1. ordered GeSe0.8S0.2 [C2/m, monoclinic], free holes: HSE06+SOC Seebeck coefficient at 600 K (doping 1e+18 per cm³) 134 μV/K, Seebeck coefficient at 600 K (doping 1e+19 per cm³) 159 μV/K, Seebeck coefficient at 600 K (doping 1e+20 per cm³) 82 μV/K
2. Sr3Al3N5 [P-1], electrons: HSE06+SOC Seebeck coefficient at 600 K (doping 1e+18 per cm³) -443 μV/K, Seebeck coefficient at 600 K (doping 1e+19 per cm³) -250 μV/K, Seebeck coefficient at 600 K (doping 1e+20 per cm³) -93 μV/K
3. Ag2O3Si [P212121, orthorhombic], conduction electrons: HSE06+SOC Seebeck coefficient at 600 K (doping 1e+18 per cm³) -490 μV/K, Seebeck coefficient at 600 K (doping 1e+19 per cm³) -294 μV/K, Seebeck coefficient at 600 K (doping 1e+20 per cm³) -121 μV/K
4. Ba2O6SnZr [Fm-3m, cubic], free holes: HSE06+SOC Seebeck coefficient at 600 K (doping 1e+18 per cm³) 806 μV/K, Seebeck coefficient at 600 K (doping 1e+19 per cm³) 608 μV/K, Seebeck coefficient at 600 K (doping 1e+20 per cm³) 410 μV/K, Seebeck coefficient at 600 K (doping 1e+21 per cm³) 213 μV/K
5. C5A3 (Al6Ca5O14), free holes: r²SCAN+SOC (remark: The holes are so heavy that they may hop rather than move in bands, which the calculation assumes) Seebeck coefficient at 600 K (doping 1e+18 per cm³) 827 μV/K, Seebeck coefficient at 600 K (doping 1e+19 per cm³) 629 μV/K, Seebeck coefficient at 600 K (doping 1e+20 per cm³) 431 μV/K, Seebeck coefficient at 600 K (doping 1e+21 per cm³) 235 μV/K
6. CuInPt2 [P4/mmm, tetragonal], conduction electrons: r²SCAN+SOC (remark: The undoped crystal's own electrons and holes change the coefficient by 10 μV/K or more up to 10²¹ per cm³ at 300 K, up to 10²¹ at 600 K and up to 10²¹ at 900 K, and the second set's often at heavier doping and lower temperature too. Those values, of which some even have their sign reversed, hang on the overlap, and on giving electrons and holes the same relaxation time) Seebeck coefficient at 600 K (doping 1e+18 per cm³) 1 μV/K, Seebeck coefficient at 600 K (doping 1e+19 per cm³) 1 μV/K, Seebeck coefficient at 600 K (doping 1e+20 per cm³) 1 μV/K, Seebeck coefficient at 600 K (doping 1e+21 per cm³) 1 μV/K
7. LiNaS [P4/nmm, tetragonal], conduction electrons: r²SCAN+SOC Seebeck coefficient at 600 K (doping 1e+18 per cm³) -446 μV/K, Seebeck coefficient at 600 K (doping 1e+19 per cm³) -252 μV/K, Seebeck coefficient at 600 K (doping 1e+20 per cm³) -94 μV/K
8. Be2La2O5 [C2/c, monoclinic], conduction electrons: HSE06+SOC Seebeck coefficient at 600 K (doping 1e+18 per cm³) -729 μV/K, Seebeck coefficient at 600 K (doping 1e+19 per cm³) -531 μV/K, Seebeck coefficient at 600 K (doping 1e+20 per cm³) -333 μV/K, Seebeck coefficient at 600 K (doping 1e+21 per cm³) -141 μV/K
9. ZnSO4 [Pnma], holes: HSE06+SOC Seebeck coefficient at 600 K (doping 1e+18 per cm³) 766 μV/K, Seebeck coefficient at 600 K (doping 1e+19 per cm³) 568 μV/K, Seebeck coefficient at 600 K (doping 1e+20 per cm³) 370 μV/K, Seebeck coefficient at 600 K (doping 1e+21 per cm³) 178 μV/K
10. Zr(SO4)2 [Pnma], holes: r²SCAN+SOC (remark: The holes are so heavy that they may hop rather than move in bands, which the calculation assumes) Seebeck coefficient at 600 K (doping 1e+18 per cm³) 835 μV/K, Seebeck coefficient at 600 K (doping 1e+19 per cm³) 637 μV/K, Seebeck coefficient at 600 K (doping 1e+20 per cm³) 438 μV/K, Seebeck coefficient at 600 K (doping 1e+21 per cm³) 242 μV/K
11. AgAlO8S2 [C2/m, monoclinic], conduction electrons: r²SCAN+SOC Seebeck coefficient at 600 K (doping 1e+18 per cm³) -522 μV/K, Seebeck coefficient at 600 K (doping 1e+19 per cm³) -326 μV/K, Seebeck coefficient at 600 K (doping 1e+20 per cm³) -146 μV/K, Seebeck coefficient at 600 K (doping 1e+21 per cm³) -37 μV/K
12. BaGe7P12 [R-3, rhombohedral], free holes: r²SCAN+SOC (remark: The undoped crystal's own electrons and holes change the coefficient by 10 μV/K or more up to 10¹⁸ per cm³ at 900 K, and the second set's often at heavier doping and lower temperature too. Those values hang on the gap, and on giving electrons and holes the same relaxation time. r2SCAN usually makes a gap too narrow. HSE06 gives these bands a gap of 1.62 eV) Seebeck coefficient at 600 K (doping 1e+18 per cm³) 632 μV/K, Seebeck coefficient at 600 K (doping 1e+19 per cm³) 434 μV/K, Seebeck coefficient at 600 K (doping 1e+20 per cm³) 247 μV/K, Seebeck coefficient at 600 K (doping 1e+21 per cm³) 102 μV/K
13. Sn3SrTe4 [P4/mmm, tetragonal], free holes: HSE06+SOC Seebeck coefficient at 600 K (doping 1e+18 per cm³) 383 μV/K, Seebeck coefficient at 600 K (doping 1e+19 per cm³) 279 μV/K, Seebeck coefficient at 600 K (doping 1e+20 per cm³) 130 μV/K, Seebeck coefficient at 600 K (doping 1e+21 per cm³) 55 μV/K
14. AlGaMgSe4 [I-4, tetragonal], free holes: r²SCAN+SOC Seebeck coefficient at 600 K (doping 1e+18 per cm³) 697 μV/K, Seebeck coefficient at 600 K (doping 1e+19 per cm³) 500 μV/K, Seebeck coefficient at 600 K (doping 1e+20 per cm³) 307 μV/K, Seebeck coefficient at 600 K (doping 1e+21 per cm³) 139 μV/K
15. In2S5Zn2 [P63mc, hexagonal], conduction electrons: HSE06+SOC Seebeck coefficient at 600 K (doping 1e+18 per cm³) -387 μV/K, Seebeck coefficient at 600 K (doping 1e+19 per cm³) -196 μV/K, Seebeck coefficient at 600 K (doping 1e+20 per cm³) -59 μV/K
16. magnesite (CMgO3), conduction electrons: r²SCAN+SOC Seebeck coefficient at 600 K (doping 1e+18 per cm³) -672 μV/K, Seebeck coefficient at 600 K (doping 1e+19 per cm³) -474 μV/K, Seebeck coefficient at 600 K (doping 1e+20 per cm³) -279 μV/K, Seebeck coefficient at 600 K (doping 1e+21 per cm³) -111 μV/K
17. Ag3Hg2In3Te8 [P-4, tetragonal], free holes: HSE06+SOC Seebeck coefficient at 600 K (doping 1e+18 per cm³) 506 μV/K, Seebeck coefficient at 600 K (doping 1e+19 per cm³) 338 μV/K, Seebeck coefficient at 600 K (doping 1e+20 per cm³) 160 μV/K, Seebeck coefficient at 600 K (doping 1e+21 per cm³) 53 μV/K
18. CdGaSSb [R3m, rhombohedral], conduction electrons: HSE06+SOC Seebeck coefficient at 600 K (doping 1e+18 per cm³) -336 μV/K, Seebeck coefficient at 600 K (doping 1e+19 per cm³) -160 μV/K, Seebeck coefficient at 600 K (doping 1e+20 per cm³) -54 μV/K
19. As3BiS6 [P21/m, monoclinic], free holes: r²SCAN+SOC (remark: The undoped crystal's own electrons and holes change the coefficient by 10 μV/K or more up to 10¹⁹ per cm³ at 900 K, and the second set's often at heavier doping and lower temperature too. Those values hang on the gap, and on giving electrons and holes the same relaxation time. r2SCAN usually makes a gap too narrow. HSE06 gives these bands a gap of 1.26 eV) Seebeck coefficient at 600 K (doping 1e+18 per cm³) 648 μV/K, Seebeck coefficient at 600 K (doping 1e+19 per cm³) 453 μV/K, Seebeck coefficient at 600 K (doping 1e+20 per cm³) 256 μV/K, Seebeck coefficient at 600 K (doping 1e+21 per cm³) 81 μV/K
20. Cu2MgSSe3Si [Cm, monoclinic], conduction electrons: HSE06+SOC Seebeck coefficient at 600 K (doping 1e+18 per cm³) -379 μV/K, Seebeck coefficient at 600 K (doping 1e+19 per cm³) -192 μV/K, Seebeck coefficient at 600 K (doping 1e+20 per cm³) -70 μV/K
21. BiO8ScV2 [P-3m1, trigonal], conduction electrons: r²SCAN+SOC Seebeck coefficient at 600 K (doping 1e+18 per cm³) -698 μV/K, Seebeck coefficient at 600 K (doping 1e+19 per cm³) -500 μV/K, Seebeck coefficient at 600 K (doping 1e+20 per cm³) -302 μV/K, Seebeck coefficient at 600 K (doping 1e+21 per cm³) -109 μV/K
22. BaGe2S5 [Fd-3m, cubic], conduction electrons: HSE06+SOC Seebeck coefficient at 600 K (doping 1e+18 per cm³) -674 μV/K, Seebeck coefficient at 600 K (doping 1e+19 per cm³) -476 μV/K, Seebeck coefficient at 600 K (doping 1e+20 per cm³) -279 μV/K, Seebeck coefficient at 600 K (doping 1e+21 per cm³) -96 μV/K
23. Mg6O8Pd [Fm-3m, cubic], conduction electrons: r²SCAN+SOC Seebeck coefficient at 600 K (doping 1e+18 per cm³) -660 μV/K, Seebeck coefficient at 600 K (doping 1e+19 per cm³) -462 μV/K, Seebeck coefficient at 600 K (doping 1e+20 per cm³) -268 μV/K, Seebeck coefficient at 600 K (doping 1e+21 per cm³) -101 μV/K
24. OS2Y2 [P21/c, monoclinic], free holes: HSE06+SOC Seebeck coefficient at 600 K (doping 1e+18 per cm³) 655 μV/K, Seebeck coefficient at 600 K (doping 1e+19 per cm³) 457 μV/K, Seebeck coefficient at 600 K (doping 1e+20 per cm³) 267 μV/K, Seebeck coefficient at 600 K (doping 1e+21 per cm³) 115 μV/K